Simulation summary

r2SCAN gives an ordered alloy with Sb substituting for 1 of 16 Si atoms in Si (space group Fd-3m) (neutral Si15Sb supercell, space group F-43m, (111)[11-2] shear, all other stress components relaxed) a true stress in shear at 1.4% strain of 0.51 GPa, a true stress in shear at 3.5% strain of 1.21 GPa, a true stress in shear at 7% strain of 2.08 GPa, a true stress in shear at 10.5% strain of 2.97 GPa, a true stress in shear at 14% strain of 4.09 GPa and a true stress in shear at 17.5% strain of 5.23 GPa.
r2SCAN predicts that InP (space group F-43m) (shear plane (111), shear direction [11-2], isotropic tension held at 2 GPa, remaining stresses relaxed, with the hydrostatically expanded crystal as the stress and strain reference) has a true stress in shear at 21% strain of 3.89 GPa, a true stress in shear at 24.5% strain of 4.24 GPa, a true stress in shear at 28% strain of 4.54 GPa, a true stress in shear at 31.5% strain of 4.80 GPa, a true stress in shear at 35% strain of 5.01 GPa and a true stress in shear at 38.5% strain of 5.15 GPa.